Simulation summary

crystal  space group  method  transverse speed of sound in a polycrystal [km/s]  elastic Debye temperature [K]
Th2SiGeO8  I-4m2  DFT (r2SCAN)  2.892  402.2